First-principles data

compound, symmetry, method, V/N [Å³/atom]
GeN₂Ti₃, No. 194, DFT-r2SCAN, 12
BiCu₁₆Hg₈ISi₇Te₃₁, No. 8, DFT-r2SCAN, 29
CrNaO₄Ti, No. 59, DFT-r2SCAN, 12
FeMgO₂, No. 38, r²SCAN+U, 11